Computed values

[PBE] AuCu5 (P2/m), (001) surface, 12.8 Å film: electronic DOS in a window of about ±0.2 eV centered on the Fermi energy = 0.308 states/eV per atom
[PBE] Ti, (10-10) film, about 11 Å thick, with Nb for the outermost Ti: electronic DOS in a window of about ±0.2 eV centered on the Fermi energy = 1.323 states/eV per atom
[PBE] AlBAsSb (R3m): electronic DOS in a window of about ±0.2 eV centered on the Fermi energy = 0.194 states/eV per atom, average electron speed at the Fermi level = 3.915 10⁵ m/s
[PBEsol] NiFeB2 (P21/m): electronic DOS in a window of about ±0.2 eV centered on the Fermi energy = 0.387 states/eV per atom